Sr2TiGeO6 [Fm-3m, cubic], Na_Sr by r²SCAN, against HSE06's band edges → donor CTL below the CB minimum 4.14 eV, acceptor transition level of the dopant relative to the valence-band maximum 0.35 eV, depth of the deepest CTL from the closest band edge 0.35 eV
LaAuO2 [R-3m, rhombohedral], H_i by r²SCAN, against HSE06's band edges → donor CTL below the CB minimum 0.98 eV, acceptor transition level relative to the valence band maximum 2.74 eV, depth of the deepest CTL from the closest band edge 0.98 eV, formation energy of H_i⁺ at the VBM relative to H2 gas -0.88 eV
Cu2BeSiTe4 [I-4, tetragonal], H_i by r²SCAN+rVV10, against HSE06's band edges → donor CTL below the CB minimum 1.00 eV, acceptor transition level relative to the valence band maximum 0.36 eV, depth of the deepest CTL from the closest band edge 0.36 eV, formation energy of interstitial H⁺ with the Fermi level at the valence band maximum 1.57 eV
stannite copper cadmium germanium selenide [I-42m, tetragonal], H_i by a hydrogen-like model (on r²SCAN's band mass) (remark: a hydrogen-like estimate) → donor CTL below the CB minimum 0.01 eV, depth of the deepest CTL from the closest band edge 0.01 eV
inverse spinel magnesium gallate [Imma, orthorhombic], H_i by r²SCAN, against HSE06's band edges → donor CTL below the CB minimum 0.41 eV, acceptor transition level relative to the valence band maximum 4.14 eV, depth of the deepest CTL from the closest band edge 0.41 eV, formation energy of H_i⁺ at the VBM relative to H2 gas -1.65 eV
NaCuSnTe2 [Pnma, orthorhombic], H_i by r²SCAN+rVV10, against HSE06's band edges → donor CTL below the CB minimum 0.98 eV, acceptor transition level relative to the valence band maximum 0.43 eV, depth of the deepest CTL from the closest band edge 0.43 eV, formation energy of interstitial H⁺ with the Fermi level at the valence band maximum 1.29 eV
Ca3CdO4 [P4/mmm, tetragonal], N_O by r²SCAN+rVV10, against HSE06's band edges → donor CTL below the CB minimum 2.45 eV, acceptor transition level relative to the valence band maximum 1.57 eV, depth of the deepest CTL from the closest band edge 1.57 eV
LiBeSb [P63mc], interstitial H by r²SCAN, against HSE06's band edges → donor CTL below the CB minimum 1.20 eV, depth of the deepest CTL from the closest band edge 0.32 eV, acceptor transition level relative to the valence band maximum 0.32 eV, formation energy of interstitial H⁺ with the Fermi level at the valence band maximum 1.82 eV
Be4TeSe3 [R3m, rhombohedral], H_i by r²SCAN+rVV10, against HSE06's band edges → donor CTL below the CB minimum 1.79 eV, acceptor transition level relative to the valence band maximum 0.51 eV, depth of the deepest CTL from the closest band edge 0.51 eV, formation energy of interstitial H⁺ with the Fermi level at the valence band maximum 1.84 eV
SbS2 [C2/m, monoclinic], H_i by r²SCAN+rVV10, against HSE06's band edges → donor CTL below the CB minimum 1.01 eV, acceptor transition level relative to the valence band maximum 0.71 eV, depth of the deepest CTL from the closest band edge 0.71 eV, formation energy of interstitial H⁺ with the Fermi level at the valence band maximum 0.46 eV
Cs2Pd3Se4 [Fmmm], Se vacancy by r²SCAN, against HSE06's band edges → donor CTL below the CB minimum 1.41 eV, acceptor transition level relative to the valence band maximum 1.69 eV, depth of the deepest CTL from the closest band edge 0.42 eV
FeGeSi30 [P1, triclinic], Mn_Fe by r²SCAN, against HSE06's band edges → donor CTL below the CB minimum 0.67 eV, classical capture barrier height in the configuration coordinate diagram 1.01 eV, acceptor-related emission peak energy 0.58 eV